DFT results

Compound & Symmetry & Theory & Remark & Result \\
\hline
CuO$_3$P & C2/m & r²SCAN & - & avg. Bader vol. (Cu) 14.7 Å^3; avg. Bader vol. (P) 3.2 Å^3; avg. Bader vol. (O) 16.7 Å^3 \\
BaBiNO$_5$ & Cm & r2SCAN + spin-orbit coupling & - & valence-band spin splitting 0.00 meV; conduction band spin-splitting energy 2 meV; spin-splitting strength α in the conduction band 0.07 eV Å \\
AuSn & Pnma & r²SCAN & - & Au 5d partial density of states at the Fermi level per eV per Au atom 0.10; Sn 5s partial density of states at the Fermi level per eV per Sn atom 0.094; Sn 5p partial density of states at the Fermi level per eV per Sn atom 0.54 \\
Li2CePrO2Te2 & P4mm & HSE06 & 4f levels left out & theoretical minimum direct band gap 2.75 eV \\
C$_{18}$H$_4$N$_2$O$_4$ & P2$_1$/c & r2SCAN+rVV10 & - & theoretical bandgap energy 1.41 eV \\
BaRh$_5$Sb$_2$ & Immm & r²SCAN & - & minimum rhodium–antimony bond distance d$_{min}$ 2.52 angstrom; minimum barium–rhodium bond distance d$_{min}$ 3.38 angstrom \\
NiO$_9$Ru$_2$Sr$_3$ & P-3m1 & r2SCAN+U & - & average net Bader charge per Sr atom 1.65 e; average net Bader charge per Ni atom 1.42 e; average net Bader charge per Ru atom 2.11 e; average net Bader charge per O atom -1.18 e \\
CrN$_3$Sr & Cmcm & r²SCAN & - & Re ε$_r$ at 633 nm wavelength 3.3; dielectric loss factor ε″ at 633 nm wavelength 13 \\